DFT results

With r2SCAN linear response, we obtain for RbCoBr3 [R-3c] (transition: Néel) a Curie-Weiss temperature from linear response of -432 K, a linear-response magnon bandwidth W of 77 meV and a magnon velocity v_m calculated by the linear-response method of 35.0 km/s.
With r2SCAN linear response, we obtain for RbMnFeS3 [No. 20] (transition: Curie) a Curie-Weiss temperature from linear response of -2849 K and a linear-response magnon bandwidth W of 242 meV.
Calculations on double perovskite Sr2CrOsO6 [No. 148] (transition: Curie) with r2SCAN linear response yield a Curie-Weiss temperature from linear response of -878 K and a linear-response magnon bandwidth W of 167 meV.
Calculations on CsCoScSe3 [Cmcm] (transition: Néel) with r2SCAN linear response yield a Curie-Weiss temperature from linear response of -224 K, a linear-response magnon bandwidth W of 44 meV and a magnon velocity v_m calculated by the linear-response method of 26.3 km/s.